Relaxed structures from a DFT study of one impact of a neutral 35 eV Ar atom on bare Ru(0001); incident along the normal, aimed at a point 0.1 Å from the highest Ru atom, on a line that passes 0.10 Å from Ru at the top and 1.48 Å from Ru 2.0 Å below the top

They can include metastable forms, forms that only their symmetry keeps from distorting, and reference structures, such as a clean host or a free molecule. Many lattices were held, and may come from another functional. Learned potentials proposed many of the starting structures, and made any amorphous part.

A slab after an impact (140 Ru atoms), relaxed in r2SCAN with the first 28 atoms held:
140
Lattice="9.3427 -10.788 0 14.014 2.697 0 0 0 22.4" pbc="T T F"
Ru 10.121 -9.439 2
Ru 14.793 -9.439 2
Ru 7.786 -8.091 2
Ru 12.457 -8.091 2
Ru 17.128 -8.091 2
Ru 21.8 -8.091 2
Ru 10.121 -6.742 2
Ru 14.793 -6.742 2
Ru 19.464 -6.742 2
Ru 7.786 -5.394 2
Ru 12.457 -5.394 2
Ru 17.128 -5.394 2
Ru 5.45 -4.045 2
Ru 10.121 -4.045 2
Ru 14.793 -4.045 2
Ru 19.464 -4.045 2
Ru 3.114 -2.697 2
Ru 7.786 -2.697 2
Ru 12.457 -2.697 2
Ru 17.128 -2.697 2
Ru 5.45 -1.348 2
Ru 10.121 -1.348 2
Ru 14.793 -1.348 2
Ru 3.114 0 2
Ru 7.786 0 2
Ru 12.457 0 2
Ru 10.121 1.349 2
Ru 14.793 1.349 2
Ru 13.233 -9.442 4.048
Ru 10.901 -8.09 4.044
Ru 15.571 -8.089 4.044
Ru 20.241 -8.093 4.044
Ru 8.563 -6.743 4.045
Ru 13.236 -6.744 4.044
Ru 17.906 -6.744 4.044
Ru 6.23 -5.394 4.044
Ru 10.897 -5.393 4.047
Ru 15.573 -5.394 4.046
Ru 20.244 -5.393 4.044
Ru 3.892 -4.045 4.048
Ru 8.564 -4.044 4.048
Ru 13.235 -4.046 4.044
Ru 17.904 -4.047 4.043
Ru 6.226 -2.692 4.05
Ru 10.901 -2.696 4.046
Ru 15.571 -2.696 4.045
Ru 8.564 -1.351 4.047
Ru 1.559 0 4.049
Ru 6.226 -0.003 4.049
Ru 10.898 0.002 4.045
Ru 15.574 0.001 4.048
Ru 8.567 1.35 4.044
Ru 13.236 1.349 4.045
Ru 8.562 -9.439 4.062
Ru 3.892 -1.348 4.063
Ru 13.237 -1.35 4.062
Ru 10.126 -9.439 6.197
Ru 14.793 -9.44 6.184
Ru 7.783 -8.089 6.2
Ru 12.456 -8.092 6.204
Ru 17.127 -8.088 6.193
Ru 21.803 -8.097 6.19
Ru 10.122 -6.745 6.194
Ru 14.794 -6.74 6.193
Ru 19.464 -6.742 6.193
Ru 7.787 -5.394 6.197
Ru 12.453 -5.392 6.193
Ru 17.127 -5.399 6.192
Ru 5.448 -4.043 6.183
Ru 10.119 -4.045 6.197
Ru 14.794 -4.043 6.193
Ru 19.467 -4.046 6.193
Ru 3.112 -2.701 6.207
Ru 7.783 -2.694 6.205
Ru 12.457 -2.697 6.198
Ru 17.128 -2.698 6.203
Ru 5.449 -1.348 6.215
Ru 10.12 -1.347 6.195
Ru 14.798 -1.339 6.197
Ru 3.109 0.001 6.207
Ru 7.786 -0.005 6.2
Ru 12.453 0.003 6.191
Ru 10.121 1.347 6.201
Ru 14.794 1.347 6.202
Ru 8.564 -9.44 8.345
Ru 13.242 -9.429 8.337
Ru 13.236 -6.73 8.334
Ru 3.896 -4.06 8.335
Ru 17.906 -4.06 8.34
Ru 8.563 -4.049 8.346
Ru 13.236 -1.344 8.338
Ru 6.231 0.002 8.348
Ru 8.557 1.348 8.342
Ru 13.269 1.344 8.343
Ru 10.901 -8.087 8.352
Ru 15.569 -8.089 8.358
Ru 20.234 -8.087 8.352
Ru 8.556 -6.741 8.355
Ru 17.909 -6.746 8.355
Ru 6.231 -5.395 8.357
Ru 10.901 -5.393 8.356
Ru 15.57 -5.393 8.358
Ru 20.242 -5.392 8.35
Ru 13.233 -4.046 8.35
Ru 6.231 -2.697 8.351
Ru 10.901 -2.7 8.357
Ru 15.572 -2.704 8.352
Ru 3.881 -1.349 8.367
Ru 8.568 -1.35 8.353
Ru 1.528 -0.03 8.352
Ru 10.897 0.004 8.357
Ru 15.549 0.035 8.352
Ru 10.124 -9.406 10.384
Ru 14.784 -9.429 10.401
Ru 7.765 -8.067 10.409
Ru 12.464 -8.084 10.403
Ru 17.136 -8.087 10.401
Ru 21.777 -8.1 10.369
Ru 10.12 -6.766 10.388
Ru 14.788 -6.756 10.398
Ru 19.492 -6.76 10.394
Ru 7.778 -5.405 10.404
Ru 12.436 -5.373 10.403
Ru 17.099 -5.409 10.401
Ru 5.446 -4.047 10.402
Ru 10.146 -4.032 10.401
Ru 14.8 -4.021 10.39
Ru 19.469 -4.037 10.397
Ru 3.057 -2.831 10.422
Ru 7.759 -2.703 10.414
Ru 12.437 -2.717 10.408
Ru 17.131 -2.709 10.4
Ru 14.803 -1.371 10.38
Ru 5.577 -1.344 10.441
Ru 10.158 -1.339 10.393
Ru 7.781 -0.002 10.406
Ru 12.434 0.006 10.374
Ru 3.042 0.136 10.421
Ru 10.117 1.355 10.395
Ru 3.818 -1.344 12.073
